crystal & symmetry & system & method & remark & result \\
\hline
α-cristobalite SiO$_{2}$(101) surface with 4.9 single silanol groups per nm² & - & N atom (in a molecule with no bond to the surface; bonded to 2 C and Si; accepting an H bond from O) of intact adsorbed SiH(NMe2)3, coverage 0.61 per nm² & r2SCAN ΔSCF on r2SCAN+rVV10 geometries & not checked against measurements & N 1s XPS chemical shift vs. gas-phase SiH[N(CH3)2]3 (N bonded to 2 C and Si) 0.36 eV; N 1s BE shift (initial-state only, vs. N bound to 2 C and Si in (Me2N)3SiH gas) 1.07 eV; final-state (screening) part of the N 1s shift (relative to N bonded to 2 C and Si in gaseous SiH(NMe2)3) -0.71 eV \\
D022 tantalum trialuminide & I4/mmm & - & RPBE//rev-vdW-DF2 & not checked against measurements & temperature-dependent free energy of formation evaluated at 200 °C in the harmonic approximation -0.273 eV/atom; temperature-dependent free energy of formation evaluated at 300 °C in the harmonic approximation -0.266 eV/atom; temperature-dependent free energy of formation evaluated at 400 °C in the harmonic approximation -0.259 eV/atom \\
wurtzite gallium nitride & - & N$_{i}$-N$_{i}$, charge +1, spin 1/2, about C1 symmetry, nucleus: Ga with 4 N at 1.93 to 1.94 Å, 2.72 Å from the atom with the most spin & HSE06 hybrid DFT & the isotropic part lacks core polarization & ⁶⁹Ga principal hyperfine coupling constant (smallest in magnitude) 49.0 MHz; middle principal value of A(⁶⁹Ga) by magnitude 49.7 MHz; ⁶⁹Ga principal hyperfine coupling constant (largest in magnitude) 60.6 MHz \\
amorphous Ta$_{2}$O$_{5}$ surface bearing 4.7 OH groups per nm² & - & reaction MoOCl4 → MoOCl3* + Cl* (with one of the surface's O pulled off it and onto the Mo), 1.27 nm² cell & optB88-vdW//r2SCAN+rVV10 & r2SCAN+rVV10 missed its lab check on barriers; a lower path may exist; includes a surface proton's move; one patch of a glass that a learned potential made; the slab has a lower form & surface reaction barrier starting from the adsorbed state 0.40 eV \\
monoclinic hafnia & - & point defect Mo$_{Hf}$, charge 0, spin 1, about C1 symmetry, nucleus: Hf with 7 O at 2.04 to 2.25 Å, 3.41 Å from the atom with the most spin & r2SCAN on HSE06 geometries & - & net unpaired spin inside the atomic Voronoi polyhedron 0.005 electrons \\
Mo-site Cr paired with a neighbouring Te vacancy in free-standing ML 2H-MoTe$_{2}$ & - & - & r2SCAN+rVV10 + SOC & such values missed their lab check & (+1/0) charge transition level above the VBM 0.01 eV; (+1/0) charge transition level below the CBM 1.03 eV; position of the +1/0 defect transition level relative to E$_{vac}$ -4.93 eV; (0/-1) charge transition level above the VBM 0.72 eV; (0/-1) charge transition level below the CBM 0.32 eV; position of the 0/-1 defect transition level relative to E$_{vac}$ -4.23 eV \\
dissociation of gaseous Ru(OH)$_{2}$ into Ru(OH) and OH & - & - & B2GP-PLYP-D3(BJ)//ωB97X-D3(BJ) & not checked against measurements & bond cleavage energy at 0 K 4.00 eV \\
interstitial H in amorphous In-Ga oxide (In:Ga = 1:2) & - & charge -1, as a hydroxyl whose O is bonded to Ga at 2.10 Å, In at 2.18 Å, In at 2.32 Å, with the next O 2.57 Å from H & r2SCAN meta-GGA & a learned potential made the glass; this method's wavenumbers just missed their lab check & harmonic O–H stretch wavenumber 3498 cm^-1; O–H bond length 0.976 Å; Bader charge on H 0.56 e \\
the gas-phase dissociative electron attachment e⁻ + PbMe4 → PbMe3 + CH3⁻ & - & - & CCSD(T)//ωB97X-D3(BJ) & not checked against measurements & thermochemical threshold at 0 K 2.42 eV \\
gas-phase dissociative ionization e⁻ + ZnMe(OSiH3) → Zn(OSiH3) + CH3⁺ + 2 e⁻ & - & - & r2SCAN-D4//ωB97X-D3(BJ) & not checked against measurements & thermochemical threshold at 0 K 13.24 eV \\
gaseous NiCp(NO) & - & 10 Pa in 100 Pa of N2 & unimolecular rate theory on PBE0-D3(BJ) & the same calculation in ωB97M-V missed its lab check on main-group rates & log10(k$_{max}$ / s⁻¹) for total one-step unimolecular decomposition at 100 °C, with k$_{max}$ an upper bound -18.3; log10(k$_{max}$ / s⁻¹) for total one-step unimolecular decomposition at 200 °C, with k$_{max}$ an upper bound -10.2; log10(k$_{max}$ / s⁻¹) for total one-step unimolecular decomposition at 300 °C, with k$_{max}$ an upper bound -5.0; log10(k$_{max}$ / s⁻¹) for total one-step unimolecular decomposition at 400 °C, with k$_{max}$ an upper bound -1.4; T(k$_{tot}$,upper = 0.01 s⁻¹) for one-step unimolecular decomposition 380 °C \\
bcc Mo(111) roughened by 0.5 monolayer of its own atoms on random lattice sites & - & mean of 2 samples, 155 Å² surface cell & r2SCAN meta-GGA & not checked against measurements & fraction of reflected electrons with conserved in-plane wavevector 0.39; probability of electron reflection into another band 0.46 \\